Computed values

Li2In2SeS3 [C2, no. 5] was studied in r2SCAN+D4, where its calculated widest gap near the Fermi level equals 2.499 eV and its calculated gap between filled and empty levels equals 2.499 eV.
The (100) facet of Na4PdPtAs4 [C2/m, no. 12] (slab thickness = 6.8 Å) was studied in PW91 (remark: doubtful: it includes the strain energy of another functional's geometry), where its surface energy equals 0.28 J/m².
Experiment gives bulk GaAs (zincblende, F-43m) a band gap of 1.4 eV. Within PBE0@PBE, the (10-10) facet of wurtzite GaAs (slab thickness = 17.5 Å) is found to have a calculated band gap of 1.90 eV.
The (110) facet of B2 CoFe [Pm-3m, no. 221] (slab thickness = 11.9 Å) was studied in DFT (LDA) (remark: doubtful), where its spin polarisation near the Fermi level equals -61.40 %.
Within DFT (PBE), P substituting for C in HfNbCN [P4/mmm] (12.5% P) is found to have a density of states within about 0.4 eV of the Fermi level of 0.350 states/eV per atom.
Within revPBE, the (010) facet of Y2AlSnSi2 [C2/m, no. 12] (slab thickness = 8.3 Å) is found to have a surface energy of 0.85 J/m².
Within DFT (PBE), substitutional arsenic on the antimony site (As_Sb) in GaSb (substituted fraction x = 1/16) is found to have a substitution energy of -0.21 eV.
Sc4Sb3AsSe8Te4 [R3m, no. 160] was studied in PET-OMAD-S+D3(BJ) (machine-learned potential), where its formation energy equals -0.79 eV per atom.
Within DFT (PBEsol), Zr2CN [P4/mmm, no. 123] is found to have a density of 7.061 g/cm³, a mean distance to the nearest neighbour of 2.303 Å, a mean distance from N to its 6 nearest neighbours of 2.306 Å and a mean distance from C to its 6 nearest neighbours of 2.306 Å.
Nb5MoN6 [P-6m2, no. 187] was studied in DFT (PBE) (remark: doubtful: it includes the strain energy of another functional's geometry), where its formation energy equals -0.95 eV per atom.
A neutral vacant arsenic site (Va_As) in BaAgAs [P6_3/mmc, no. 194] (24-atom host supercell) was studied in DFT (r2SCAN), where its mean outward shift of the defect site's first shell of neighbours equals 0.000 Å and its largest shift of a host atom equals 0.017 Å.
The (010) facet of GaAl2As2P [Cm, no. 8] (slab thickness = 10.0 Å) was studied in MS2, where its electron affinity equals 4.44 eV.
Within optB88-vdW, Mg8Zn4O11Cl [P3m1, no. 156] (remark: doubtful) is found to have a largest spin moment on one atom of 0.015 μB.
Ga2AlP3 [P3m1] was studied in HSE06@PBE, where its calculated band gap equals 2.21 eV.
Substitutional arsenic on the selenium site (As_Se) (site 1 of 3) in NbWSSe3 [P3m1, no. 156] (substituted fraction x = 1/12) was studied in PBE+D3(BJ), where its substitution energy equals 1.67 eV.
Within HSE06@PBE, the (100) surface of In2AlSb3 [I-4m2] (9.1 Å film) is found to have a calculated band gap of 1.24 eV.
The (11-20) facet of Ti4C3N [R-3m, no. 166] (slab thickness = 7.6 Å) was studied in PET-OMAD-S (machine-learned potential), where its surface energy equals 3.72 J/m².
Within DFT (PBEsol), the (001) facet of BeHg2Zn [P2_1, no. 4] (slab thickness = 12.6 Å) is found to have a work function of 4.46 eV.
A sheet of ScSbSe2Te [R3m] (2 layers) was studied in DFT (LDA) (remark: doubtful), where its work function equals 3.95 eV.
Experiment gives the (110) surface of InP (F-43m) an electron affinity of 4.38 eV (single crystal, (110) face, photoelectric threshold minus gap). Within DFT (PBEsol), the (110) facet of InP (slab thickness = 16.6 Å) is found to have an electron affinity of 4.21 eV.
The (110) facet of ordered Sc0.5In0.5N [P4/mmm, no. 123] (slab thickness = 6.8 Å) was studied in DFT (PBEsol), where its work function equals 3.90 eV.
Within DFT (PBEsol), the (100) facet of ordered CdSe0.4Te0.6 [I-4m2, no. 119] (slab thickness = 4.5 Å) is found to have a mean distance to the nearest neighbour of 2.641 Å, a distance between the film's outermost nuclei of 2.872 Å and a shortest distance between two atoms of 2.555 Å.
Zr substituting for Nb (site 2 of 2) in TaNb3Al12 [Pmmm] (1 in 6) was studied in DFT (PBE), where its density of states within about 0.4 eV of the Fermi level equals 0.201 states/eV per atom.
Within DFT (PBE), the (001) facet of PtSiS [P2_13, no. 198] (slab thickness = 5.8 Å) is found to have a surface energy of 0.30 J/m².